First-principles data

Calculations on Rh(cyclo[C(CH₂)CHCHCHCH])(chd)* on Rh(100) (chd: 1,3-cyclohexadiene) with RPBE//rev-vdW-DF2 (remark: the same calculation in rev-vdW-DF2 missed its lab check; an adsorbate's ring lies on the surface, and has nearly left its metal; some starts fell apart, so it may be short-lived) yield a reaction energy of formation from solid rhodium, gaseous CH₄ and gaseous H₂ of 13.27 eV.